Simulation summary

Within DFT-r2SCAN, Ru6V5As [No. 71] is found to have an average QTAIM atomic volume of V of 9.5 Å3, an average QTAIM atomic volume of Ru of 16.7 Å3 and an average QTAIM atomic volume of As of 13.5 Å3. Within DFT-r2SCAN, Zn9Ag2Cu [No. 2] is found to have an average QTAIM atomic volume of Cu of 13.5 Å3, an average QTAIM atomic volume of Ag of 18.5 Å3 and an average QTAIM atomic volume of Zn of 14.2 Å3.